Simulation summary

compound, case, functional, remark, oxygen–nitrogen bond length [Å], harmonic frequency of the defect's highest localized mode with the host clamped [1/cm], AIM charge q(O) of that atom [e], AIM charge q(N) of that atom [e]
nitrogen substituting for oxygen in amorphous InGaZnO₄ generated with a cooling rate of 270 K/ps, "charge +1, as N bonded to an O, with O bonded to Ga at 1.86 Å, In at 2.46 Å, and N bonded to Zn at 1.95 Å, Zn at 2.01 Å, In at 2.16 Å", DFT-r2SCAN, a learned potential made the glass, 1.515, 796, -0.90, -0.84